## FePO<sub>4</sub> [Pbca]
r2SCAN+U results
magnetization M: 0.00 μB per atom

## Li2CrO3 [Cmcm]
r2SCAN+U results
magnetization M: 0.00 μB per atom

## Rb2NaFeCl6 [Fm-3m]
r2SCAN+rVV10 results
magnetization M: 0.00 μB per atom

## cesium lutetium chloride Cs<sub>3</sub>Lu<sub>2</sub>Cl<sub>9</sub> [P-3m1]
GGA-PBE results
magnetization M: 0.00 μB per atom

## olivine Mn<sub>2</sub>GeS<sub>4</sub>
r2SCAN+rVV10 results
magnetization M: 0.00 μB per atom

## LaCu3Mn4O12 [Im-3]
r²SCAN results
magnetization M: 0.50 μB per atom

## NaNi2InF8 [C2/m]
r2SCAN+U results
remark: the magnetic order is undecided
magnetization M: 0.33 μB per atom

## intermetallic CePtIn<sub>2</sub> [Cmcm]
r²SCAN results
magnetization M: 0.32 μB per atom

## NiFe<sub>3</sub>O<sub>5</sub>F [P2<sub>1</sub>]
r2SCAN+U results
magnetization M: 0.00 μB per atom

## lithium platinum nitride Li<sub>4</sub>PtN<sub>2</sub> [Immm]
r²SCAN results
magnetization M: 0.00 μB per atom

## intermetallic GdZn<sub>3</sub> [Pm-3m]
r²SCAN results
magnetization M: 0.00 μB per atom

## Ba<sub>6</sub>Mn<sub>2</sub>PdTe<sub>3</sub>O<sub>18</sub> [P-3m1]
r2SCAN+U results
magnetization M: 0.00 μB per atom

## Ti3MoB6 [Amm2]
r²SCAN results
magnetization M: 0.00 μB per atom

## lithium boride LiB<sub>2</sub> [P6/mmm]
r²SCAN results
magnetization M: 0.00 μB per atom

## potassium nickel oxide KNiO<sub>2</sub> [P2<sub>1</sub>/c]
r2SCAN+U results
remark: the magnetic order is undecided
magnetization M: 0.00 μB per atom

## lithium magnesium nitride LiMgN [Pnma]
r2SCANh results
magnetization M: 0.00 μB per atom

## Mg2ReTcO6 [R3]
r²SCAN results
magnetization M: 0.00 μB per atom

## TlMn<sub>2</sub>OF<sub>7</sub> [Imm2]
r2SCAN+U results
remark: the magnetic order is undecided
magnetization M: 0.73 μB per atom

## Ir<sub>3</sub>Se<sub>2</sub>I<sub>5</sub> [P-1]
r2SCAN+D4 results
magnetization M: 0.00 μB per atom

## thallium gadolinium sulfide TlGdS<sub>2</sub> [R-3m]
r²SCAN results
magnetization M: 0.00 μB per atom

## intermetallic Nd<sub>3</sub>CoNi<sub>2</sub>Ga<sub>3</sub> [P-62m]
GGA-PBE results
remark: 4f moments left out
magnetization M: 0.00 μB per atom

## copper manganese chloride CuMnCl<sub>4</sub> [I-4]
r²SCAN results
magnetization M: 0.67 μB per atom

## lutetium cobalt boride LuCo<sub>4</sub>B<sub>4</sub> [P4<sub>2</sub>/nmc]
GGA-PBE results
magnetization M: 0.00 μB per atom

## VBrCl2 [P-1]
r2SCAN+U results
magnetization M: 0.00 μB per atom